First-principles data

Crystal & Symmetry & Theory & Formation energy [eV/atom] \\
\hline
Cs4PdPb4Te & C2/m & r2SCAN+rVV10 & -0.61 \\
Ni$_{2}$W$_{2}$TaC$_{3}$ & I4/mmm & r2SCAN & -0.04 \\